AlN(0001), with NH2 on three in four of the top Al atoms and NH3 on the rest, bis(cyclopentadienyl)ruthenium adsorbed, 1.00 nm² cell / r2SCAN+rVV10 (remark: the polar slab has an unscreened field) / interatomic distance of the closest molecule–surface hydrogen–hydrogen pair: 2.21 Å / net QTAIM (Bader) charge of the adsorbed species: -0.02 e
clean (110) surface of tungsten, H2 adsorbed on a full inhibitor layer of acetylacetone (enol) (bound by Hacac → C5H7O2* + ½ H2; 2.7 per nm²), slab cell with a surface area of 1.48 nm² / r2SCAN+rVV10 / interatomic distance of the closest molecule–surface hydrogen–hydrogen pair: 2.58 Å / net QTAIM (Bader) charge of the adsorbed species: 0.00 e
β-Si3N4(0001) with 6.0 OH and 6.0 NH per nm², carrying the product of Mo(CO)6 → Mo(CO)5* + CO, H2 adsorbed, 1.50 nm² cell / r2SCAN+rVV10 (remark: the slab has a lower form) / interatomic distance of the closest molecule–surface hydrogen–hydrogen pair: 2.44 Å / net QTAIM (Bader) charge of the adsorbed species: 0.01 e
methylated a-SiO₂ representing SiOCH, with surface densities of 2.8 nm⁻² for Si-CH₃ and 1.4 nm⁻² for OH, bis(2,4-dimethylpentadienyl)ruthenium adsorbed on a full inhibitor layer of bis(dimethylamino)dimethylsilane (bound by SiMe2(NMe2)2 + H* → SiC4H12N* + C2H7N; 0.7 per nm²), slab cell with a surface area of 1.45 nm² / r2SCAN+rVV10 (remark: one patch of a glass that a learned potential made; the slab may have a lower form) / interatomic distance of the closest molecule–surface hydrogen–hydrogen pair: 2.21 Å / Ru height of the precursor above the pristine layer's top heavy atom: 1.3 Å / net QTAIM (Bader) charge of the adsorbed species: 0.00 e
Si(100)-(2×1), with one H on each dimer atom, carrying the product of MoO2Br2 → MoOBr2(H)* + O* (with what it took from the surface in brackets), H2 adsorbed, slab cell with a surface area of 1.18 nm² / r2SCAN+rVV10 / interatomic distance of the closest molecule–surface hydrogen–hydrogen pair: 2.45 Å